| Formula | Symmetry | Case | Theory | Remark | Result |
|---|---|---|---|---|---|
| reaction Al(CH3)3* → Al(CH3)2* + CH3* on Al/Ni-terminated NiAl(110) precovered with 3.0 Me-amd per nm² | - | 1.64 nm² cell, Me-amd: N,N'-dimethylacetamidinate | harmonic transition-state theory on optB88-vdW//rev-vdW-DF2 | the same calculation in rev-vdW-DF2 missed its lab check on clean surfaces' barriers; the saddle has no imaginary mode on a rigid slab | log10 of the forward rate constant in s⁻¹ (200 °C) -5.5; log10 of the forward rate constant in s⁻¹ (300 °C) -3.0; log10 of the forward rate constant in s⁻¹ (400 °C) -1.3; log10 of the backward rate constant in s⁻¹ (300 °C, per site at unit coverages) 1.9; log10 of the reaction probability per collision from the gas (300 °C, if the layer doesn't block it) -14.6 |
| clean (0001) surface of β-Si3N4 | - | Si atom (in Cl4Si2; bonded to Cl and Si, and to 3 N of the surface) of reacted Si2Cl6 (split into Cl4Si2 (on N and Si) and 2 × Cl (on Si)), adsorbed at a surface density of 0.67 × 10¹⁴ per cm² | r2SCAN ΔSCF on r2SCAN+rVV10 geometries | its lab check passed, but had no case like this; the surface is metastable, as it has a lower form; other products may be lower | core-level Si 2p3/2 binding energy (from the vacuum level of the adsorbate-free surface, calibrated to one measured line) 108.39 eV; core-level Si 2p3/2 binding-energy shift (relative to the substrate's own line) 1.58 eV; initial-state part of the Si 2p3/2 shift (relative to the substrate's own line) 2.11 eV; final-state (screening) part of the Si 2p3/2 shift (relative to the substrate's own line) -0.53 eV |
| amorphous gallium zinc oxide with an atomic Ga:Zn ratio of 5:1 | - | O atom (of a hydroxyl; neighbours Ga at 1.93 Å (which has 5 O), Ga at 2.11 Å (4 O); H at 0.968 Å; 0.97 Å from the defect) at interstitial H (charge -1; as a hydroxyl; nearest metals Ga at 2.4 Å, Ga at 2.6 Å, Zn at 2.7 Å, Ga at 3.0 Å and Ga at 3.2 Å) | r2SCAN meta-GGA | not checked against measurements; a learned potential made the glass; metals trap two of the electrons; includes a lasting rearrangement of the glass; without the cell's charged background, about 0.2 eV higher per unit of positive charge; with the core hole its sign may differ | initial-state O 1s binding-energy shift (relative to its element's mean in the defect-free film) 0.15 eV; initial-state O 1s binding-energy shift (relative to the same atom without the defect) 0.28 eV |
| Ta2C | P-3m1 | vacancy-mediated migration of Zr, substituting for Ta, as a complex with a vacant Ta site | PBEsol on r2SCAN geometries | the same calculation in r2SCAN missed its lab check | activation energy of diffusion at a fixed vacancy concentration 3.14 eV |
| Si2=N• dangling bond near the Si2N2O/Si(001) interface | - | 4.7 Å into the amorphous Si2N2O from interface 2, total charge 0, reaction: N• + H2 → N-H + H | HSE06 hybrid DFT | one path at one site in one model; the released atom ends up bonded, not free; not checked against measurements | reverse barrier 1.17 eV |
| Nb4N3 | I4/mmm | Cr hopping between interstitial positions | RPBE on r2SCAN geometries | not checked against measurements | migration barrier (in all three dimensions) 2.37 eV; solution energy at the highest saddle (against bulk Cr) 7.25 eV |
| C | Fd-3m | Mg_C–N_C complex, charge +1, spin 1, about C3v symmetry, nucleus: Mg with 1 N at 1.80 Å and 11 C at 1.87 to 2.55 Å, part of the defect, 1.87 Å from the atom with the most spin | HSE06 hybrid DFT | the isotropic part lacks core polarization | principal ²⁵Mg hyperfine value (smallest in size) 11.2 MHz; principal ²⁵Mg hyperfine value (middle in size) 11.2 MHz; principal ²⁵Mg hyperfine value (largest in size) 22.3 MHz |
| amorphous gallium zinc oxide with an atomic Ga:Zn ratio of 1:2 | - | O atom (bonded to 4 Zn; 2.99 Å from the defect) at an O vacancy holding one H (charge -1; as H on metal; the missing O was bonded to 1 Ga and 3 Zn; nearest metals Zn at 1.7 Å, Ga at 1.9 Å, Zn at 1.9 Å, Zn at 2.0 Å and Zn at 3.5 Å) | r2SCAN meta-GGA | not checked against measurements; a learned potential made the glass; it may ionize in a larger cell; metals trap two of the electrons, and in HSE06 such forms are almost never as stable as charge +1; without the cell's charged background, about 0.2 eV higher per unit of positive charge; with the core hole its sign may differ | initial-state O 1s binding-energy shift (relative to its element's mean in the defect-free film) -0.63 eV; initial-state O 1s binding-energy shift (relative to the same atom without the defect) -0.28 eV |
| GeS2 glass | - | one HCl molecule, min.-energy site, 1 cell, d(center–nearest atom) = 3.18 Å in pristine glass, min. contact d(H···S) = 2.30 Å | r2SCAN+rVV10 | not checked against measurements; a learned potential made the glass; for the intact gas, which may also react with the glass | solution energy (from the free gas, negative if bound) -0.44 eV; zero-point correction to the solution energy 0.04 eV |
| adsorbate-free W (110) facet | - | C atom (bonded to H, 2 C and Ru; one of 4 alike) of intact adsorbed Ru(EtCp)2, adsorbed at a surface density of 0.88 × 10¹⁴ per cm² | r2SCAN ΔSCF on r2SCAN+rVV10 geometries | not checked against measurements; partly dissociated, with a bond stretched by over 18%; a charge-transfer final state, so the main line may lie higher | core-level C 1s binding-energy shift (relative to C bonded to H, 2 C and Ru in gaseous Ru(EtCp)2, a mean over 4 such atoms, after adding the adsorbate-free surface's work function) -0.31 eV; final-state (screening) part of the C 1s shift (relative to C bonded to H, 2 C and Ru in gaseous Ru(EtCp)2, a mean over 4 such atoms, after adding the adsorbate-free surface's work function) -2.03 eV |
| amorphous mixed oxide of indium, gallium and zinc in the atomic proportions 1:4:1 | - | In atom (bonded to 6 O; 3.43 Å from the defect) at interstitial H (charge -1; as H on metal; nearest metals In at 1.9 Å, Ga at 1.9 Å, Zn at 2.6 Å, Ga at 2.8 Å and Zn at 3.1 Å) | r2SCAN meta-GGA | such values missed their lab check, which had only other elements; a learned potential made the glass; usually not the lowest form at this charge; includes a lasting rearrangement of the glass | quadrupole coupling C_Q of ¹¹⁵In 93 MHz; field-gradient asymmetry η 0.56 |
| CuAu-I ordered InGaAs2 | P-4m2 | Si on Ga's site next to a vacancy of As, In and Ga in alternate (001) planes (the real alloy is mostly random), charge 0, Cs symmetry, local vibrational mode: the 3rd highest of 3 | PBEsol at r2SCAN's lattice | may lie within the host's longitudinal optical band | harmonic wavenumber (64-site cell, one k-point) 269 cm-1 |
| bixbyite In2O3 | Ia-3 | Li on In's site, C2-symmetric In site, charge +1, 1 unpaired electron, no free-carrier scattering, 1e20 defects/cm³ | PBEsol (partly with r2SCAN force constants) + T-matrix and Boltzmann transport | the same calculation in r2SCAN missed its lab check on dopants that give free carriers; leaves out scattering by the defect's spin or reorientation | lattice thermal conductivity at 300 K (with only the defect's mass change) 12.2 W/(m K) |
| monoclinic ZrO2 | P21/c | interstitial O, net spin 0 μB at charge +2 and 1 μB at charge +1 | HSE06 hybrid DFT | a lower electronic state was found; one charge is never the lowest (negative U); such values missed their lab check | relaxation energy (charge +2, from the geometry of charge +1) 1.69 eV; Huang Rhys factor (charge +2, from the geometry of charge +1) 27; effective phonon energy (charge +2, along the +2/+1 configuration coordinate) 60 meV; relaxation energy (charge +1, from the geometry of charge +2) 3.88 eV; Huang Rhys factor (charge +1, from the geometry of charge +2) 120; effective phonon energy (charge +1, along the +2/+1 configuration coordinate) 31 meV |
| wurtzite AlN | P63mc | Hf on Al's site next to Ti on Al's site, in its lowest form at each charge | r2SCAN meta-GGA | the spin is unsure; not checked against measurements | lowest principal value of the elastic dipole (positive if it expands the crystal) (charge -1, Fermi level at the valence band top) 13.3 eV; middle principal value of the elastic dipole (positive if it expands the crystal) (charge -1, Fermi level at the valence band top) 22.1 eV; highest principal value of the elastic dipole (positive if it expands the crystal) (charge -1, Fermi level at the valence band top) 28.6 eV |
| H-covered Si(001)-2×1, strained by +1.5% in its plane | - | neutral Te atom on Si's site, 2.44 nm² cell | rev-vdW-DF2//r2SCAN+rVV10 | r2SCAN+rVV10 missed its lab check | segregation energy from the ninth atomic layer to the top atomic layer, with that site's H gone to the gas as ½ H2 (negative if favourable) -1.44 eV |